1. HfSe₂(0001) (P-3m1)/AgAlTe₂(101) (I-42d) stack: r²SCAN+rVV10 with HSE06 band edges VBO (HfSe₂ relative to AgAlTe₂) -0.12 eV, CBO (HfSe₂ relative to AgAlTe₂) -1.08 eV
2. Rh(001)/spinel-type MgGa₂O₄(001) stack: r²SCAN+rVV10 with HSE06 band edges n-SBH 2.05 eV
3. PtSi(110)/Si(111) contact with N dopant atoms on interfacial Si sites, sheet concentration of 1.3×10¹⁴ atoms/cm²: HSE06 hybrid DFT (remark: another sort of site lies lower; an idealized interface; the same calculation in r2SCAN failed its lab check) impurity segregation energy (interface minus bulk PtSi) -3.63 eV
4. junction between Zn₀.₅Mg₀.₅S₀.₃₇₅Se₀.₆₂₅ and ZnSe, coherently strained to (110)-oriented ZnSe: HSE06 with spin–orbit coupling CBO (ZnSe relative to Zn₀.₅Mg₀.₅S₀.₃₇₅Se₀.₆₂₅) -0.242 eV, VBO (Zn₀.₅Mg₀.₅S₀.₃₇₅Se₀.₆₂₅ relative to ZnSe) -0.555 eV, calculated E_g(Zn₀.₅Mg₀.₅S₀.₃₇₅Se₀.₆₂₅) 3.120 eV, calculated E_g(ZnSe) 2.323 eV